Computed values

1. NaKPdC2 in P3m1: MACE-MPA-0 (machine-learned potential) (remark: without LO-TO splitting) ω_max(Γ) 1842 cm^-1
2. Al2BAs3 in I-4m2, on the lattice of Al2BP3: DFT (PBEsol) (remark: without LO-TO splitting) ω_max(Γ) 647 cm^-1
3. orthorhombic Hg2ZnSeTe2 in Imm2, orthorhombic, uniaxial strain ε = -3.6% along [100]: Stillinger-Weber (force field) (remark: without LO-TO splitting) ω_max(Γ) 300 cm^-1
4. tetragonal Au2HgGeTe4 in I-42m, tetragonal: r2SCAN meta-GGA (remark: without LO-TO splitting) ω_max(Γ) 206 cm^-1
5. cubic nickel (Ni) in Pm-3n, cubic: HSE06 hybrid DFT (remark: doubtful: the result may have an error that comes from the set-up or the analysis; without LO-TO splitting) ω_max(Γ) 422 cm^-1
6. V2Pd3 in I4/mmm: BEEF-vdW (remark: without LO-TO splitting) ω_max(Γ) 260 cm^-1
7. orthorhombic PtAu in Pmma, orthorhombic: PET-OMAD-S (machine-learned potential) (remark: without LO-TO splitting) ω_max(Γ) 176 cm^-1
8. Hf2S3Se in Pm, -2.25% biaxial strain in the (100) plane, other dimensions held: HSE06+D3 (remark: without LO-TO splitting) ω_max(Γ) 339 cm^-1
9. orthorhombic IrPTe in Pmn21, orthorhombic: PET-OMat-S+D3(BJ) (machine-learned potential) (remark: without LO-TO splitting) ω_max(Γ) 418 cm^-1
10. tetragonal Hg2SSe in I-42d, tetragonal: Stillinger-Weber (force field) (remark: without LO-TO splitting) ω_max(Γ) 341 cm^-1
11. trigonal SnHgS2 in P3m1, trigonal: DFT (PBEsol) (remark: doubtful: it relaxed to a cell whose proportions differ from the given one's by over 8%; without LO-TO splitting) ω_max(Γ) 342 cm^-1
12. orthorhombic ferric niobate (FeNbO4) in Pnc2, orthorhombic: SevenNet-0 (machine-learned potential) (remark: not the ground state; without LO-TO splitting) ω_max(Γ) 799 cm^-1 [experiment: FeNbO4 (monoclinic, P2/c): highest zone-centre phonon 818 cm⁻¹ (Ag, highest Raman-active mode, Raman spectroscopy)]
13. rhombohedral HfW2Si2C5 in R3m, rhombohedral: DFT (PBEsol) (remark: without LO-TO splitting) ω_max(Γ) 831 cm^-1
14. D022 VPt3 in I4/mmm, tetragonal: HSE06 hybrid DFT (remark: without LO-TO splitting) ω_max(Γ) 214 cm^-1
15. γ-TiAl in P4/mmm, +3.6% shear strain between [001] and [110]: DFT-LDA (remark: without LO-TO splitting) ω_max(Γ) 330 cm^-1
16. tetragonal La5Ag in P4/mmm, tetragonal: HSE12s (remark: without LO-TO splitting) ω_max(Γ) 89 cm^-1
17. SrWF6 in P312: r2SCAN meta-GGA (remark: without LO-TO splitting) ω_max(Γ) 629 cm^-1
18. hexagonal SrPd2In in P63/mmc, hexagonal, +1% [11-20] uniaxial strain, lateral dimensions fixed: PET-OMat-S (machine-learned potential) (remark: without LO-TO splitting) ω_max(Γ) 169 cm^-1
19. Ga5AlN2P4 in P3m1, -1.6% biaxial strain in the (11-20) plane: DFT (PBEsol) (remark: without LO-TO splitting) ω_max(Γ) 636 cm^-1
20. C40 VSi2 in P6222, +1% biaxial strain in the (11-20) plane: MACE-MPA-0 (machine-learned potential) (remark: without LO-TO splitting) ω_max(Γ) 382 cm^-1
21. monoclinic Cd2Sn2AsP2Sb in C2, monoclinic: DFT (PBEsol) (remark: without LO-TO splitting) ω_max(Γ) 308 cm^-1
22. rhombohedral Sn4GeSi3 in R3m, rhombohedral: r2SCAN meta-GGA (remark: without LO-TO splitting) ω_max(Γ) 450 cm^-1
23. orthorhombic ditantalum pentoxide (Ta2O5) in Cmmm, orthorhombic, under +1.5% shear between [001] and [100]: r2SCAN meta-GGA (remark: without LO-TO splitting) ω_max(Γ) 859 cm^-1
24. NaAcSbH in P-6m2, +2% uniaxial strain along [0001]: HSE06 hybrid DFT (remark: without LO-TO splitting) ω_max(Γ) 806 cm^-1
25. W2CuNi in Pmm2: r2SCAN meta-GGA (remark: doubtful: differences from other cells or methods may come from unequal k-meshes, smearings or other settings; without LO-TO splitting) ω_max(Γ) 246 cm^-1
26. trigonal NiCuPb2 in P-3m1, trigonal, with the lattice vectors of NiCuSb2: r2SCAN meta-GGA (remark: without LO-TO splitting) ω_max(Γ) 224 cm^-1
27. tetragonal CdZnGe2Bi4 in I-4, tetragonal: DFT (PBEsol) (remark: without LO-TO splitting) ω_max(Γ) 185 cm^-1
28. hexagonal tungsten monocarbide: r2SCAN meta-GGA (remark: without LO-TO splitting) ω_max(Γ) 620 cm^-1
29. Mg2CdZn3O6 in P3m1: MACE-MPA-0 (machine-learned potential) (remark: without LO-TO splitting) ω_max(Γ) 530 cm^-1
30. tetragonal CaPtGeSi2 in I4mm, tetragonal: DFT (PBEsol) (remark: without LO-TO splitting) ω_max(Γ) 350 cm^-1
31. tetragonal Nb2RhNiCu2Al2 in P-4m2, tetragonal: PET-OMat-S (machine-learned potential) (remark: without LO-TO splitting) ω_max(Γ) 300 cm^-1
32. cubic Co2GaAl in Fm-3m, cubic: DFT (PBEsol) (remark: without LO-TO splitting) ω_max(Γ) 343 cm^-1